Calculations on the band of the Hf-O stretch of O bonded to Hf and Zr (one mode per cell) at the reacting site after the step O-HfCl3* + H2O → O-HfCl2(OH)* + HCl (earlier: HfCl4 binds at O-H and loses Cl as HCl) on ZrO2(-111) (monoclinic, hydroxylated, 4.5 bridging OH/nm²) (1.3 nm² surface cell) with rev-vdW-DF2 (remark: not checked against measurements; the product may have lower forms) yield an infrared intensity (per cell, field normal to the surface) of 8.2 km/mol.

Calculations on Sn at the Ti position in anatase (titanium(IV) oxide) (μ_tot(q = +1) = 1 μB, μ_tot(q = 0) = 0 μB) with r2SCAN (remark: one charge would lose its carrier to a band; such energies were too low in their lab check) yield a vertical emission energy if radiative (electron capture at charge +1) of 1.59 eV.

With LAK on r²SCAN geometries, we obtain for a Ga atom (bonded to 5 O at 1.84 to 2.00 Å) in amorphous indium gallium oxide with an atomic In:Ga ratio of 1:1 (defect-free quenched configuration #5) (remark: such values missed their lab check; a learned potential made the glass) a quadrupole coupling C_Q of ⁷¹Ga of 7.7 MHz.

Calculations on Fe on Ga's site next to a vacancy of N in wurtzite GaN (P63mc) (net spin 4 μB at charge 0 and 3 μB at charge -1) with r2SCAN yield a mass-weighted displacement ΔQ between the charge states (0/-1) of 2.79 amu^½ Å and a largest displacement of an atom between the charge states (0/-1) of 0.29 Å.

With ωB97X-D3(BJ), we obtain for the gas-phase insertion SiH(CH3)3 + SiF2 → CH3Si(CH3)2SiHF2 a Si-H distance (broken bond, in the product) of 3.29 Å, a Si-H Mayer bond order (broken bond, in the product) of 0.00, a Si-Si distance (new bond in the product) of 2.33 Å, a Si-Si Mayer bond order (new bond in the product) of 0.91, a Si-H distance (new bond in the product) of 1.49 Å and a Si-H Mayer bond order (new bond in the product) of 0.93.

With r2SCAN, we obtain for one impact of a neutral 4 eV Xe atom on bare Pt(111) (incident at 45° from the normal, on a line that passes 1.61 Å from Pt at the top and 0.84 Å from Pt at the top, slab at 0 K, at the moment of the greatest force on the projectile) (remark: not checked against measurements; one trajectory, not a mean) a potential energy (relative to the slab at rest and the projectile far away) of 1.36 eV.

Calculations on a Ga atom (neighbours O at 1.84, 1.92, 1.95 and 2.11 Å; H at 1.66 Å; nearest metal Ga at 2.86 Å; 1.66 Å from the defect) at interstitial H (charge -1; as H on metal; nearest metals Ga at 1.7 Å, Zn at 1.9 Å, Ga at 2.5 Å, Ga at 2.6 Å and Ga at 3.2 Å) in amorphous multicomponent oxide with In, Ga and Zn cations in a mole ratio of 1:4:1 with LAK on r²SCAN geometries (remark: such values missed their lab check; a learned potential made the glass; usually not the lowest form at this charge) yield a quadrupole coupling C_Q of ⁷¹Ga of -20.6 MHz and a field-gradient asymmetry η of 0.59.

Calculations on the ionization of neutral Y(C2H5O7P2)(H2O)6 in water yielding the Y(C2H4O7P2)(H2O)4⁻ anion, H⁺ and 2 H2O (ligand, in any protonation state: 1-hydroxyethane-1,1-diphosphonate) with LC-ωPBE-D3(BJ)/SMD//B3LYP-D4 with no outer waters and a literature proton hydration energy (remark: the same calculation in ωB97M-V/SMD missed its lab check; the method's mean absolute error on like measurements is 4.1 log units) yield a pKa at 25 °C of 6.8.

With LDA, we obtain for (Zn, La) co-substituted perovskite SrHfO3 (1 Zn on Hf sites and 2 La on Sr sites per 8 formula units) (most stable configuration found, fully relaxed, P1 symmetry, pseudocubic a ≤ b ≤ c, clamped single-domain values at 0 K) (remark: the same calculation in r2SCAN+rVV10 missed its lab check) a mean static permittivity of 27.7, a static permittivity along a of 28.3, a static permittivity along b of 27.2 and a static permittivity along c of 27.4.

With RPBE on PBEsol geometries, we obtain for interstitial He at the 1/2⟨111⟩ edge dislocation in Nb (Im-3m) (Burgers vector 1/2⟨111⟩, line along ⟨112⟩, glide plane (110), one defect per 8.0 Å of line) (remark: the same calculation in r2SCAN missed its lab check in other metals) a binding energy to the dislocation (positive if they attract) of 0.60 eV.

Calculations on Re migration by the interstitial mechanism in ZrSi2 (Cmcm) (axes c < a < b) with PBEsol on r²SCAN geometries (remark: not checked against measurements) yield a migration barrier (within the (010) plane) of 3.52 eV, a upper bound on the migration barrier (in all three dimensions) of 6.11 eV and a solution energy at the highest saddle (against bulk Re) of 4.38 eV.

With LAK on r²SCAN geometries, we obtain for an In atom (neighbours O at 2.04, 2.15, 2.22 and 2.24 Å; H at 1.78 Å; nearest metal Ga at 3.07 Å; 1.78 Å from the defect) at an O vacancy holding one H (charge -1; as H on metal; the missing O was bonded to 2 In and 1 Ga; nearest metals In at 1.9 Å, Ga at 1.9 Å, In at 2.4 Å, Zn at 2.6 Å and Zn at 3.3 Å) in amorphous In-Ga-Zn oxide (In:Ga:Zn = 2:1:3) (remark: such values missed their lab check, which had only other elements; a learned potential made the glass; it may ionize in a larger cell; metals trap two of the electrons, and in HSE06 such forms are almost never as stable as charge +1; the sign means little, as η is near 1) a quadrupole coupling C_Q of ¹¹⁵In of -267 MHz and a field-gradient asymmetry η of 0.96.

Calculations on the etch step (*NH)SiF(CH3)2 + HCl(g) → *NH2 + SiClF(CH3)2(g) (HCl breaking the last Si-N back bond) on SiO2(101) surface in the α-cristobalite phase with a silanol number of 4.9 OH/nm² (single silanols) (cell area 1.63 nm²) with HSE06-D3(BJ)//r²SCAN+rVV10 with a CCSD(T) cluster correction (remark: not checked against measurements; a proton is already shared or passed in the adsorbed state) yield an adsorption energy before reaction (negative if bound) of -0.47 eV.

Calculations on gaseous TaH2(SiHF2)Cp2 with ωB97X-D3(BJ) yield a dipole moment of 5.50 D.

Calculations on the reaction Rh(cod)(Cp)* → Rh(Cp)* + cod* on Rh(211) precovered with 7.3 CO per nm² (1.78 nm² cell, cod: 1,5-cyclooctadiene) with r²SCAN+rVV10//rev-vdW-DF2 (remark: the same calculation in rev-vdW-DF2 missed its lab check on clean surfaces' barriers; the barrier may be far too high, as the path may not begin at the reactant's lowest pose; DFT didn't follow the whole path; the slab's lower magnetic state isn't used; the clean surface's value is doubtful) yield an energy of the transition state less that on the clean surface, both relative to the gas of 1.66 eV.

With r²SCAN ΔSCF on r²SCAN+rVV10 geometries, we obtain for an S atom (in a molecule with no bond to the surface; bonded to H and C) of intact adsorbed PhSH on Ru(0001), with a full layer of H in fcc hollows (coverage 0.99 per nm²) (remark: not checked against measurements) an initial-state part of the S 2p3/2 shift (relative to S bonded to H and C in gaseous PhSH, after adding the adsorbate-free surface's work function) of 0.77 eV.

Calculations on the elementary step SiH3N(CH3)2* → SiH2N(CH3)2* + H* on CoSi(100) (Co/Si termination, N(CH3)2 precoverage 3.4 nm⁻²) (supercell area of 1.17 nm²) with harmonic transition-state theory on rev-vdW-DF2 (remark: this method missed its lab check on clean surfaces' barriers; the layer rearranges into a higher form than its reference, and a lower one may exist; may be too fast, as any rise to the separated fragments isn't counted) yield a log10 of the reaction probability per collision from the gas (300 °C, if the layer doesn't block it) of 0.0.

Calculations on Y at the Os position in OsAl (Pm-3m, #221) with r2SCAN yield a Bader charge of Y of 1.35 e, a magnetic moment of Y of 0 μB, a relaxation volume of 13.4 Å³, a shortest Y-Al distance of 2.80 Å and a shortest Y-Os distance of 2.96 Å.

With ωB97X-D3(BJ), we obtain for the transition state for the gas-phase ligand-exchange reaction BH(CH3)2 + SiH4 → BH2CH3 + SiH3CH3 (on the singlet potential energy surface) a magnitude of the imaginary frequency of 175 cm-1, a B-Si distance (additional bond between the two reactants) of 2.23 Å, a B-Si Mayer bond order (additional bond between the two reactants) of 0.36 and a total Hirshfeld charge on the first reactant's atoms of -0.06 e.

Calculations on a shorted FeCAP made of (001)-oriented Pca21 Hf0.5Zr0.5O2 and W(110) electrodes (8 cation planes thick, ordered alloy, bcc W strained to fit the film, abrupt single-domain model, polarization counted from cubic fluorite, with Ti in place of all the outermost cations at its top interface, polarized toward the top interface) with PBEsol on r²SCAN+rVV10 geometries (remark: not checked against measurements) yield an out-of-plane electric field in the film (negative if it opposes the polarization) of 3.0 MV/cm.

Calculations on oxygen interstitial in melt-quenched amorphous InGaZnO4 (270 K/ps) (site stable as a peroxide at charge 0, O coordinated by Ga (1.98 Å) and Ga (2.12 Å), its partner O by In (2.09 Å) and In (2.22 Å), with EF at the CBM and the chemical potential taken from ½O2) with r2SCAN (remark: a learned potential made the glass; not checked against measurements, and a related check on crystals missed; one site in one model; includes a lasting rearrangement of the glass) yield a formation energy (charge -2) of -1.58 eV.

Calculations on magnesium- and silicon-codoped wurtzite GaN, with 16.7% and 16.7% of cation sites occupied, respectively ((0001) layer under equibiaxial strain of 0%, one Ga32Mg8Si8N48 special quasi-random cell, domain-wall-free polarity inversion through the h-BN-like layered structure) with LDA (remark: not checked against measurements) yield a switching barrier of 517.3 meV per formula unit, an energy of the reversed state relative to the start, with the dopants left in place of 2.7 meV per formula unit and a spontaneous polarization (half the charge switched along c) of 136.7 μC/cm².

With ωB97M-V/SMD//B3LYP-D4, we obtain for the second intermediate in the aqueous cleavage of the Si-C bond of SiF3-CH2SiH3 (a cluster model of SiC or SiCO) by NH2O⁻ (3 further explicit waters, etchant at 1 mol/L, associative path; at this point: adduct) a Si-C Wiberg bond order (bond to the leaving group) of 0.70, an intrinsic atomic orbital charge on the central Si of 1.84 e and an intrinsic atomic orbital charge on the leaving C of -1.10 e.

With r2SCAN, we obtain for an O atom (neighbours Ga at 1.80 Å (which has 3 O), Ga at 1.84 Å (4 O), Zn at 2.00 Å (4 O); 2.81 Å from the defect) at an O vacancy (charge +1; the missing O was bonded to 2 Ga and 1 Zn; nearest metals Ga at 1.7 Å, Ga at 1.7 Å, Zn at 2.1 Å, Zn at 3.6 Å and Zn at 3.8 Å) in amorphous gallium zinc oxide with an atomic Ga:Zn ratio of 2:1 (remark: a learned potential made the glass; this form is never the stable one in HSE06) a net s spin on the atom (in its PAW sphere) of 0.004 electrons and a net p spin on the atom (in its PAW sphere) of 0.048 electrons.

With r²SCAN+rVV10, we obtain for the reaction O-H* + CoCp(CO)2 → O-Co(CO)2* + CpH (first ligand exchange) on hydroxyl-terminated α-Al2O3(0001), 15.3 bridging OH per nm² (1.37 nm² supercell) (remark: this method missed its lab check on barriers) an activation barrier (from the adsorbed state) of 2.66 eV, a transition-state energy (relative to the separated reactants) of 1.84 eV and a reverse barrier (from the adsorbed products) of 0.16 eV.

With r²SCAN + T-matrix and Boltzmann transport, we obtain for Co at the C position in 3C-carborundum (q = +2, S = 1/2, Co displaced into an interstitial-vacancy-like configuration, defect density 1e20 cm⁻³, without electron-phonon scattering) (remark: this method missed its lab check on dopants that give free carriers; leaves out scattering by the defect's spin or reorientation; rough, as a distortion around the defect is nearly unstable) a mean phonon-defect scattering rate from the mass change alone (2 THz) of 0.20 ns⁻¹, a mean phonon-defect scattering rate from the mass change alone (3 THz) of 1.3 ns⁻¹, a mean phonon-defect scattering rate from the mass change alone (4 THz) of 5.5 ns⁻¹, a mean phonon-defect scattering rate from the mass change alone (6 THz) of 77 ns⁻¹, a mean phonon-defect scattering rate from the mass change alone (8 THz) of 130 ns⁻¹ and a mean phonon-defect scattering rate from the mass change alone (12 THz) of 49 ns⁻¹.

Calculations on Ag at the Ge position in rutile germanium(IV) oxide (P42/mnm, #136) (μ_tot(q = -1) = 2 μB, μ_tot(q = -2) = 1 μB) with r2SCAN (remark: such values missed their lab check) yield an emission width at 0 K (hole capture at charge -2) of 0.56 eV.

Calculations on the reaction Ni(CH2CHCH2)(Cp)* → Ni(Cp)* + CH2CHCH2* on Al/Ni-terminated NiAl(110) precovered with 2.1 CH3CH(CH2)CH3 per nm² (supercell area of 0.94 nm²) with rev-vdW-DF2 (remark: this method missed its lab check on clean surfaces' barriers; the path may rise further; only an estimate, as no saddle converged) yield an activation barrier from the adsorbed reactant of 0.67 eV and an energy of the transition state relative to the gas-phase reactant of -0.04 eV.

Calculations on Ir(acac)3* on Ir(111) with 23.6 B* per nm² (1.61 nm² cell, acac: acetylacetonate) with rev-vdW-DF2 (remark: this method missed its lab check on clean surfaces; the search may have missed a lower arrangement of the layer; the clean surface was searched harder than the layer) yield a change in adsorption energy from the clean surface (positive if weaker) of 0.52 eV.

Calculations on an H atom (neighbours Ga at 1.61 Å (which has 3 O), In at 2.08 Å (5 O); nearest O at 2.65 and 2.67 Å) at an O vacancy with one H 3.3 Å away (charge 0; as H on metal; the missing O was bonded to 2 In, 1 Ga and 1 Zn; the metals nearest to the vacant site are In at 1.9 Å, In at 2.0 Å, In at 2.6 Å, In at 2.8 Å and Ga at 3.4 Å) in amorphous multicomponent oxide with In, Ga and Zn cations in a mole ratio of 2:3:1 with LAK on r²SCAN geometries (remark: not checked against measurements; a learned potential made the glass; this form is never the stable one in HSE06) yield an isotropic ¹H hyperfine coupling of 9.5 MHz, a principal ¹H hyperfine value (smallest in size) of 8.2 MHz, a principal ¹H hyperfine value (middle in size) of 8.7 MHz and a principal ¹H hyperfine value (largest in size) of 11.8 MHz.

Calculations on OH⁻-induced rupture of the Ge–Ge bond in the model germanium cluster GeH(GeH3)(OH)-GeH3 in water with N(CH3)4⁺ present (associative route in 1 M pre-associated etchant with 3 extra explicit solvent waters) with ωB97M-V/SMD//B3LYP-D4 (remark: this method missed its lab check) yield a Gibbs energy of the reactant complex relative to the separated reactants (25 °C) of 8.5 kJ/mol, a Gibbs energy of the first transition state relative to the separated reactants (Ge-O forms and H transfer, 25 °C) of 32.7 kJ/mol, a Gibbs energy of the first intermediate relative to the separated reactants (adduct, 25 °C) of 21.9 kJ/mol, a Gibbs energy of the second intermediate relative to the separated reactants (with the bond broken and a new group on the center, 25 °C) of 40.3 kJ/mol, a Gibbs energy of the third transition state relative to the separated reactants (H transfer, 25 °C) of 67.1 kJ/mol and a Gibbs energy of the product complex relative to the separated reactants (25 °C) of 1.3 kJ/mol.

With optB88-vdW//rev-vdW-DF2, we obtain for TiCl4 adsorbed on Al-terminated γ-TiAl(110) precovered with 3.7 CH3CH(CH2)CH3 per nm² (supercell area of 1.37 nm²) (remark: the same calculation in rev-vdW-DF2 missed its lab check on clean surfaces; the layer rearranges into a higher form than its reference, and a lower one may exist; may include a further rebuilding of the surface) an adsorption energy (negative if bound) of -0.88 eV and a change in adsorption energy from the clean surface (positive if weaker) of 1.62 eV.